Simulation summary

crystal	system	method	remark	result
bare Mo(110)	C atom (bonded to 3 H and Si; one of 3 alike) of intact adsorbed SiMe3(NMe2), coverage 0.89 per nm²	r2SCAN ΔSCF on r2SCAN+rVV10 geometries	not checked against measurements; at best metastable, as a reacted form is lower	C 1s core-electron binding energy shift (ΔCEBE) from C with 3 H and one Si as bonded neighbours in an isolated DMATMS molecule, adsorbate-free work function added -0.65 eV; initial-state C 1s binding-energy shift vs. C bound to 3 H and Si in gas-phase (dimethylamino)trimethylsilane, after adding the adsorbate-free substrate's work function 1.71 eV; final-state component of the C 1s CLS vs C bonded to 3 H and Si in Me3SiNMe2(g), with the adsorbate-free surface work function Φ added -2.36 eV
α-cristobalite SiO2(101) slab with single (Q3) silanols at a coverage of 4.9 nm⁻²	C atom (in C2H5F4W; bonded to 3 H and C) of the adsorbed product of the step O-WF5* + BEt3 → O-WEtF4* + BEt2F (earlier: WF6 binds at O-H and loses F as HF), θ = 0.61 nm⁻²	r2SCAN ΔSCF on r2SCAN+rVV10 geometries	not checked against measurements; the product may have lower forms	core-level C 1s binding-energy shift (relative to C bonded to 3 H and C in gaseous BEt3) -0.10 eV; initial-state part of the C 1s shift (relative to C bonded to 3 H and C in gaseous BEt3) 0.73 eV; final-state (screening) part of the C 1s shift (relative to C bonded to 3 H and C in gaseous BEt3) -0.83 eV
hydroxylated monoclinic HfO2(-111) slab carrying 2.3 terminal OH groups, 2.3 bridging OH groups and 2.3 H2O molecules per square nanometer of surface	C atom (in C2H3O2; bonded to 3 H and C) of reacted acetic acid (split into C2H3O2 (on Hf) and H (on O)), θ = 0.76 nm⁻²	PBEsol ΔSCF on r2SCAN+rVV10 geometries	not checked against measurements; other products may be lower	C 1s BE shift (reference: C attached to C and 3 H in AcOH vapor) -1.33 eV
bare CoSi2(111), ending in a Si-Co-Si trilayer	C atom (bonded to H and 2 C; one of 2 alike) of intact adsorbed pyrrole, coverage 0.91 per nm²	r2SCAN ΔSCF on r2SCAN+rVV10 geometries	not checked against measurements	core-level C 1s binding-energy shift (relative to C bonded to H and 2 C in gaseous pyrrole, after adding the adsorbate-free surface's work function) -0.14 eV; initial-state part of the C 1s shift (relative to C bonded to H and 2 C in gaseous pyrrole, after adding the adsorbate-free surface's work function) 2.36 eV; final-state (screening) part of the C 1s shift (relative to C bonded to H and 2 C in gaseous pyrrole, after adding the adsorbate-free surface's work function) -2.50 eV